CoLaC₂ (space group P4/nmm, #129)
functional: GGA-PBEsol
N(E) within ~0.2 eV of EF: 0.284 states/eV per atom

HgZnSSe (space group P2/m), on the lattice of CdZnSSe
functional: r²SCAN
N(E) within ~0.2 eV of EF: 0.270 states/eV per atom